DFT results

Th3P4-type Th₃As₄
functional: r2SCAN+rVV10
energy separation between the two highest valence bands: 0.00 eV

Cu₂BaO₄ [I4₁/a]
functional: DFT-r2SCAN
energy separation between the two highest valence bands: 0.00 eV

C9H12O3S [P21]
functional: r2SCAN+rVV10
energy separation between the two highest valence bands: 0.00 eV

ordered Hg₀.₅Cd₀.₅Te [I4̄2d]
functional: r2SCAN+rVV10
energy separation between the two highest valence bands: 0.00 eV

C8H9NO6 [P-1]
functional: r2SCAN+rVV10
energy separation between the two highest valence bands: 0.53 eV

Ga₂Mg₂BaN₄ [Cm]
functional: DFT-r2SCAN
energy separation between the two highest valence bands: 0.00 eV

ordered BaZr₀.₅Ti₀.₅N₂ [P4mm]
functional: DFT-r2SCAN
energy separation between the two highest valence bands: 0.00 eV

InTlGeCl₆ [P312]
functional: r2SCAN+rVV10
energy separation between the two highest valence bands: 1.23 eV

Sr₆Te₃SeS₂ [C2/m]
functional: r2SCAN+rVV10
energy separation between the two highest valence bands: 0.00 eV

Ba₅Ta₂O₁₁ [C2/c]
functional: DFT-r2SCAN
energy separation between the two highest valence bands: 0.00 eV

Tl2SiSe2S [C2/m]
functional: r2SCAN+rVV10
energy separation between the two highest valence bands: 0.02 eV

Ga₂K₂As₂O₇ [Imm2]
functional: DFT-r2SCAN
energy separation between the two highest valence bands: 0.55 eV

ordered Zr₀.₅Ti₀.₅O₂ [I4₁md]
functional: DFT-r2SCAN
energy separation between the two highest valence bands: 0.49 eV

C₁₅H₁₄N₂O [P1̄]
functional: r2SCAN+rVV10
energy separation between the two highest valence bands: 0.02 eV

BiPr₃Cs₄S₈ [R3̄m]
functional: r2SCAN+rVV10
energy separation between the two highest valence bands: 0.22 eV

SnHgCs₂Cl₆ [Fm3̄m]
functional: r2SCAN+rVV10
energy separation between the two highest valence bands: 2.04 eV

AsOCl [P2₁/c]
functional: r2SCAN+rVV10
energy separation between the two highest valence bands: 0.61 eV

orthorhombic SiSe2 [Ibam]
functional: r2SCAN+rVV10
energy separation between the two highest valence bands: 0.69 eV

Ag2Nb4O7(SeO3)4 [P-1]
functional: DFT-r2SCAN
energy separation between the two highest valence bands: 0.23 eV

K2La2Ti3O10 [I4/mmm]
functional: DFT-r2SCAN
energy separation between the two highest valence bands: 0.00 eV

Au₂Rb₆H₃Br [C2/m]
functional: r2SCAN+rVV10
energy separation between the two highest valence bands: 1.14 eV

La5AgS8 [I-4]
functional: DFT-r2SCAN
energy separation between the two highest valence bands: 0.49 eV

scheelite-type VSmO₄
functional: DFT-r2SCAN
energy separation between the two highest valence bands: 0.00 eV

C₂₀H₁₀O₄ [P1̄]
functional: r2SCAN+rVV10
energy separation between the two highest valence bands: 0.03 eV

La₂O₂Te [I4/mmm]
functional: DFT-r2SCAN
energy separation between the two highest valence bands: 0.00 eV

SnCdCu₂Te₃S [Cm]
functional: r2SCAN+rVV10
energy separation between the two highest valence bands: 0.03 eV

Li₂Fr₂P₂S₆ [C2/m]
functional: r2SCAN+rVV10
energy separation between the two highest valence bands: 0.21 eV

BaNaAs [P6̄2m]
functional: r2SCAN+rVV10
energy separation between the two highest valence bands: 0.26 eV

Ag2HgGeS4 [I-42m]
functional: DFT-r2SCAN
energy separation between the two highest valence bands: 0.00 eV

PdLaBr [P3̄m1]
functional: r2SCAN+rVV10
energy separation between the two highest valence bands: 1.15 eV

ordered Mg₀.₈Cd₀.₂Te [P3m1]
functional: r2SCAN+rVV10
energy separation between the two highest valence bands: 0.00 eV

Sr2GaNbO6 [Fm-3m]
functional: DFT-r2SCAN
energy separation between the two highest valence bands: 0.00 eV